First-principles data

Crystal	Symmetry	Functional	Total magnetic moment per atom [μ_B/atom]
In₄(C₄H₁₀S)F₁₂·H₂O	P1	r²SCAN	0.00